[r²SCAN] Th2ScC2As (P63/mmc): E_f = -0.72 eV atom⁻¹